Computed values

r2SCAN with semicore states gives an O atom (bonded to 1 In, 1 Ga and 1 Zn at 1.81 to 2.10 Å) in a-InGaZnO4 at a low density of 5.24 g/cm³ (melt-quench model no. 1, without defects) (remark: such values missed their lab check; a learned potential made the glass) a C_Q(¹⁷O) of 5.22 MHz.